DFT results

| Compound | Symmetry | Case | Theory | Remark | Result |
|---|---|---|---|---|---|
| HfSnSe4 | - | sheet | PBEsol | - | work function Φ 5.92 eV |
| indium gallium aluminum nitride (In2Ga3Al3N8) | Pm | - | PET-OMAD-S (machine-learned potential) | - | lowest zone-center optical phonon frequency (negative if imaginary) 78.60 cm^-1 |
| FeNiO2 | C2/m | -2.25% uniaxial strain along [010], other dimensions held | CHGNet 0.3.0 (machine-learned potential) | doubtful: it relaxed to a cell whose proportions differ from the given one's by over 8% | E_strained − E_unstrained 2.461 meV/atom; applied uniaxial stress (σ > 0 for tension) -3.542 GPa |
| tantalum niobium carbide (TaNbC2) | R-3m | - | PBEsol | - | near-Fermi-level density of states (DOS, window half-width ≈ 0.2 eV) 0.341 states/eV per atom; mean carrier speed at the Fermi energy 7.476 10⁵ m/s; direction-averaged Drude plasma frequency 7.297 eV; bare in-plane plasma frequency ωp,ab 7.486 eV; intraband plasma frequency ωp (E ∥ c) 6.902 eV; product of resistivity and electron mean free path, averaged over directions 7.749 10⁻¹⁶ Ω m² |
| Sc2AlB3N6 | P-6 | - | PBE+D3(BJ) | - | hole conductivity effective mass (directional harmonic mean) 1.489 m₀ |
| MoPBr | P-6m2 | P = 3 GPa | LDA | - | mean atomic volume 17.0 A^3/atom |
| ScAuSn | F-43m | on the lattice of LuAuSn | PBE | - | longitudinal wave velocity of the polycrystalline aggregate 3.722 km s⁻¹; transverse sound velocity vt of the polycrystalline aggregate 2.130 km s⁻¹; θD from elastic constants 242.2 K |
| cadmium zinc selenide (CdZnSe2) | P3m1 | - | PBEsol | - | energy relative to the Pmc21 phase 15.51 meV/atom |